Simulation summary

With r2SCAN+rVV10, against HSE06's band edges, we obtain for the F interstitial (F_i) in ordered Mg0.25Hg0.5Cd0.25Te (space group I-42m) a defect's donor level, below the conduction-band bottom of 0.88 eV, a defect's acceptor level, above the valence-band top of 0.23 eV and a defect's deepest level, from the nearer band edge of 0.23 eV.

With r2SCAN, against HSE06's band edges, we obtain for Ti on Ta's site in Li8TaNb7O24 (space group R3) a defect's donor level, below the conduction-band bottom of 3.79 eV, a defect's acceptor level, above the valence-band top of 1.24 eV and a defect's deepest level, from the nearer band edge of 1.24 eV.

With r2SCAN, against HSE06's band edges, we obtain for B on Ge's site in BaGe4O9 (space group P321) a defect's donor level, below the conduction-band bottom of 3.54 eV.

Calculations on the Cu interstitial (Cu_i) in Mg2ZrO4 (space group C2/m) with r2SCAN, against HSE06's band edges yield a defect's donor level, below the conduction-band bottom of 1.08 eV, a defect's deepest level, from the nearer band edge of 2.54 eV and a defect's acceptor level, above the valence-band top of 4.49 eV.

With r2SCAN, against HSE06's band edges, we obtain for the Fe interstitial (Fe_i) in orthorhombic bismuth orthotantalate a defect's donor level, below the conduction-band bottom of 0.92 eV, a defect's acceptor level, above the valence-band top of 3.64 eV and a defect's deepest level, from the nearer band edge of 2.04 eV.

Calculations on interstitial Se in Ta3N5 (space group Cmcm) with r2SCAN, against HSE06's band edges yield a defect's donor level, below the conduction-band bottom of 1.02 eV.

Calculations on As on the Si site (As_Si) in pyrite-type SiN2 with r2SCAN, against HSE06's band edges yield a defect's donor level, below the conduction-band bottom of 2.64 eV, a defect's acceptor level, above the valence-band top of 4.35 eV and a defect's deepest level, from the nearer band edge of 2.64 eV.

Calculations on the Cu interstitial (Cu_i) in ordered CdSiAs1.5P0.5 (space group C2) with r2SCAN, against HSE06's band edges yield a defect's donor level, below the conduction-band bottom of 0.12 eV, a defect's acceptor level, above the valence-band top of 1.60 eV and a defect's deepest level, from the nearer band edge of 0.12 eV.

With a hydrogen-like model (on r2SCAN's band mass), we obtain for the Tl interstitial (Tl_i) in ordered PbZr0.75Ti0.25O3 (space group I4mm) (remark: a hydrogen-like estimate) a defect's donor level, below the conduction-band bottom of 0.00 eV.

With r2SCAN, against HSE06's band edges, we obtain for Ti on the Y site (Ti_Y) in Y3BiO6 (space group R-3) a defect's donor level, below the conduction-band bottom of 1.30 eV, a defect's acceptor level, above the valence-band top of 2.54 eV and a defect's deepest level, from the nearer band edge of 1.30 eV.

With r2SCAN, against HSE06's band edges, we obtain for Ca on the Ga site (Ca_Ga) in Ga2SiS (space group I-42d) a defect's donor level, below the conduction-band bottom of 1.44 eV, a defect's acceptor level, above the valence-band top of 1.02 eV and a defect's deepest level, from the nearer band edge of 1.02 eV.

Calculations on the C interstitial (C_i) in ordered Cu2Hg0.6Zn0.4SnS4 (space group C2) with r2SCAN, against HSE06's band edges yield a defect's donor level, below the conduction-band bottom of 0.85 eV and a defect's deepest level, from the nearer band edge of 0.01 eV.